Calculations on Bi$_{5}$Hf$_{2}$Ta$_{15}$Nb$_{2}$O$_{54}$ (space group P1) with r2SCANh yield a density of 8.52 g/cm³. Calculations on KSc$_{32}$As$_{28}$Te$_{8}$ (space group P$\bar{6}$m2) with r2SCAN+rVV10 yield a volume of 23.3 Å³ per atom. With r2SCAN, we obtain for Na$_{2}$MoO$_{4}$ (space group P$\bar{1}$) a net magnetic moment of 0.00 μB per atom. Calculations on TlI3 (space group Cmcm) with HSE06 yield a computed band gap of 1.35 eV. With r2SCAN, we obtain for CrFeSn4 (space group I422) a volume of 20.1 Å³ per atom. Experiment gives Zn2VO4 (Fd-3m) a density of 5200 kg/m³, or 5.2 g/cm³. With r2SCAN, we obtain for Zn$_{2}$VO$_{4}$ (space group Imma) a density of 5.53 g/cm³, an energy above competing phases of 25 meV/atom and a cohesive energy of 4.75 eV/atom. With r2SCAN, we obtain for the (211) surface of Sc4V6C9 (space group P2/m) a surface energy of 1.27 J/m². With HSE06, we obtain for Th$_{2}$SnO$_{5}$ (space group P4/nmm) a net magnetic moment of 0.00 μB per atom. Calculations on Co$_{4}$Pt$_{23}$ (space group P$\bar{3}$1m) with r2SCAN yield a formation energy of -0.07 eV per atom. With G₀W₀@r2SCAN, we obtain for CsYMgSe$_{3}$ (space group Cmcm) a computed band gap by G0W0 of 4.21 eV. Calculations on Sc$_{2}$SbSe (space group Pmmn) with r2SCAN yield a volume of 23.4 Å³ per atom. Calculations on TiRuIrGa (space group F$\bar{4}$3m) with r2SCAN yield a density of 12.19 g/cm³, an energy above competing phases of -106 meV/atom and a cohesive energy of 6.12 eV/atom. With HSE06, we obtain for RaTe$_{3}$O$_{9}$ (space group P2$_{1}$/m) a net magnetic moment of 0.00 μB per atom. With r2SCAN, we obtain for a (101)-oriented BiGe$_{7}$O$_{15}$F surface (space group P1) (remark: perhaps lowered by a distortion) a surface energy of 0.68 J/m². Calculations on KZn2RhSe4 (space group P-3m1) with HSE06 yield a computed band gap of 2.08 eV. Calculations on Tb$_{2}$OSeF$_{2}$ (space group P6$_{3}$/m) with r2SCAN yield a formation energy of -3.76 eV per atom. With LDA, we obtain for the (101) surface of Zr5In7Al5Sn3 (space group F222) a work function of 4.27 eV. With r2SCAN, we obtain for Ba$_{2}$BiAlO$_{6}$ (space group P$\bar{3}$m1) a formation energy of -2.44 eV per atom. Calculations on Ag$_{3}$Ge$_{5}$P$_{6}$ (space group I$\bar{4}$3m) with r2SCAN+rVV10 yield a density of 5.28 g/cm³ and a cohesive energy of 3.71 eV/atom. Calculations on BaCuInS$_{3}$ (space group Cmcm) with r2SCAN yield a shear modulus of 26 GPa and a Young's modulus of 68 GPa. With HSE06, we obtain for GdBi$_{15}$O$_{16}$(SO$_{3}$)$_{8}$ (space group P1) a computed band gap of 3.79 eV. In experiments on Fe2O3 (R-3c), the mean surface energy is 1.35 J/m² (300 K). With r2SCAN+U, we obtain for alpha-Fe$_{2}$O$_{3}$ an elongation of the equilibrium shape of 1, a flatness of the equilibrium shape of 1.01, a share of the equilibrium shape on its main form of face of 37 %, a mean surface energy of the equilibrium shape of 1.40 J/m², a formation energy of a 5 nm particle of -1.592 eV per atom and a sphericity of the equilibrium shape of 0.96. With r2SCAN, we obtain for a (110)-oriented Co$_{3}$Ir$_{3}$Al$_{2}$ surface (space group P4/mmm) a work function of 4.96 eV. Calculations on TbCrSi (space group P4/nmm) with r2SCAN yield a bulk modulus of 87 GPa.